DFT results

chalcopyrite LiInTe2 [I-42d] was studied in DFT (LDA), where its directional harmonic mean hole mass ⟨1/mh*⟩⁻¹ equals 0.343 m_e.

CsKTeSe [P3m1] (uniaxial [11-20] strain of +2.4%) was studied in DFT (LDA) (remark: doubtful: it relaxed to a cell whose proportions differ from the given one's by over 8%), where its directional harmonic mean hole mass ⟨1/mh*⟩⁻¹ equals 1.271 m_e, its energy difference ΔE with respect to the unstrained lattice equals 0.698 meV per atom and its uniaxial stress (+ tensile, − compressive) equals 0.184 GPa.

Within SCAN, chalcopyrite CuBSe2 (under 6 GPa) is found to have a directional harmonic mean hole mass ⟨1/mh*⟩⁻¹ of 0.393 m_e.

Within TASK, C10H8 [P2_1/c] (under 1 GPa) (remark: doubtful) is found to have a directional harmonic mean hole mass ⟨1/mh*⟩⁻¹ of 2.736 m_e.

Within DFT-PBEsol, Sr4Li3AgTe4F4 [I-42m] (remark: doubtful) is found to have a directional harmonic mean hole mass ⟨1/mh*⟩⁻¹ of 0.532 m_e.

Within DFT-r2SCAN, Ba2TiSnO6 [P4/mmm] (+3.6% shear strain between [001] and [110]) (remark: doubtful) is found to have a directional harmonic mean hole mass ⟨1/mh*⟩⁻¹ of 1.168 m_e.

Within DFT-r2SCAN, Sr2LuNbO6 [C2/m] is found to have a directional harmonic mean hole mass ⟨1/mh*⟩⁻¹ of 0.905 m_e.

SrTa2O6 [P-31m] ((10-10)-plane biaxial strain: +2.4%) was studied in DFT-r2SCAN (remark: doubtful), where its directional harmonic mean hole mass ⟨1/mh*⟩⁻¹ equals 4.579 m_e.

Within DFT-r2SCAN, AgHgSI [Pmma] (+2.4% biaxial strain in the (001) plane) (remark: doubtful) is found to have a directional harmonic mean hole mass ⟨1/mh*⟩⁻¹ of 1.306 m_e.

Within DFT-PBEsol, KAuCl4 [P21/c] (+0.8% uniaxial strain along [010]) (remark: doubtful) is found to have a directional harmonic mean hole mass ⟨1/mh*⟩⁻¹ of 2.614 m_e.

RhTeCl [C2/m] was studied in r2SCAN+rVV10, where its directional harmonic mean hole mass ⟨1/mh*⟩⁻¹ equals 1.339 m_e.

TlInB2O6 [R-3] (-3% biaxial strain in the (11-20) plane) was studied in DFT-r2SCAN, where its directional harmonic mean hole mass ⟨1/mh*⟩⁻¹ equals 1.277 m_e, its energy difference ΔE with respect to the unstrained lattice equals 16.04 meV per atom and its mean in-plane normal stress in the tension-positive convention equals -7.758 GPa.